Calculated properties

Crystal	Space group	Case	Functional	Remark	Result
(1 0 0)-oriented Ga3As2P surface	I-4m2, no. 119	4.0 Å thick film	PBEsol	doubtful: it includes the strain energy of another functional's geometry	surface energy per unit area 0.59 J/m^2
ordered BiSbSe0.5Te2.5	Cm, no. 8	2D form, 1 monolayer	LDA	-	formation energy per atom -0.13 eV atom⁻¹